{"compound": "otherwise clean GaN(10-10), with one Si atom in the nearest like top site that isn't bonded to the site", "system": "reaction H* + H* → H2(g) (recombinative desorption) at two bonded surface atoms (Ga-H and N-H), 1.32 nm² cell", "method": "RPBE//r2SCAN+rVV10", "remark": "not checked against measurements", "energy change of reaction, final state = separated products [eV]": 1.57, "ΔEr to the adsorbed product state, prior to desorption [eV]": 1.62, "product desorption energy [eV]": -0.05}
{"compound": "monoclinic hafnium dioxide", "space_group": "P2_1/c, no. 14", "system": "hafnium vacancy neighboring a tungsten-for-hafnium substitution, charge -1, spin 1/2, about C1 symmetry, nucleus: Hf with 7 O at 2.05 to 2.26 Å, 3.63 Å from the atom with the most spin", "method": "DD-PBE0 on HSE06 geometries", "remark": "this charge is never the stable one", "Voronoi atomic spin population ρ [electrons]": 0.000}